First-principles data

crystal & system & functional & remark & result \\
\hline
hydroxylated α-cristobalite SiO2(101) (single silanols, 4.9 OH/nm²) & reaction O-AlMeCl* + N2O → O-AlCl(OMe)* + N2 (oxidant's insertion; following O-H* + AlMe2Cl → O-AlMeCl* + CH4; the grafted Al is bonded to one O and one OH of the surface), 1.63 nm² cell & HSE06-D3(BJ)//r2SCAN+rVV10 & not checked against measurements & E(pre-reaction complex) − E(surface) − E(gas-phase reactant) -0.28 eV; net energy change from isolated reactants to isolated products -3.43 eV; net energy change for adsorption plus surface reaction, starting from separated reactants and excluding product desorption -3.57 eV; desorption energy of the gas-phase product 0.14 eV \\
SH/H-terminated Ge(100)-(2×1) (one of each per dimer, all SH on one side of the row) & etch step (*Ge)2(*GeH)Ge(SH) + HBr(g) → (*Ge)2(*GeH)GeBr + H2S(g) (HBr replacing SH), at the Ge that starts bonded to S at 2.27, Ge at 2.45, Ge at 2.46 and Ge at 2.51 Å, whose 2.27 Å bond breaks, 1.28 nm² cell & RPBE//r2SCAN+rVV10 & not checked against measurements & E_ads = E(surface + reactant) − E(surface) − E(reactant) -0.01 eV; net energy change from isolated reactants to isolated products -0.36 eV; energy of reaction from infinitely separated reactants to surface-bound products prior to desorption -0.28 eV; desorption energy of the gas-phase product -0.08 eV \\